Calculated properties

r²SCAN+rVV10//rev-vdW-DF2 run on *MoCl4 → *MoCl3 + *Cl on NH*-precovered Mo(110), 7.1 NH* nm⁻², slab area 1.12 × 10⁻¹⁴ cm² per cell (remark: the same calculation in rev-vdW-DF2 missed its lab check on clean surfaces' barriers; the layer has a lower arrangement that the search missed; the barrier may be far too high, as the path may not begin at the reactant's lowest pose; the layer rearranges into a higher form than its reference, and a lower one may exist; the search may have missed a lower arrangement of the layer) finished: transition-state energy referenced to the vapour-phase reactant = -4.61 eV, ΔΔE_TS (covered − clean, each vs. gas phase) = 1.12 eV
rev-vdW-DF2 run on the reaction RhCl(CO)2* → RhCl(CO)* + CO* on Rh(111) precovered with 7.9 CO per nm², 1.01 nm² cell (remark: this method missed its lab check on clean surfaces' barriers; any barrier to entering the layer is left out) finished: transition-state energy referenced to the vapour-phase reactant = -1.91 eV
r²SCAN+rVV10//rev-vdW-DF2 run on the reaction Ru(cod)(CO)3* → Ru(cyclo[CCH2CH2CHCHCH2CH2CH])(CO)3* + H* on Ru(0001), cod: 1,5-cyclooctadiene (remark: the same calculation in rev-vdW-DF2 missed its lab check) finished: transition-state energy referenced to the vapour-phase reactant = -4.44 eV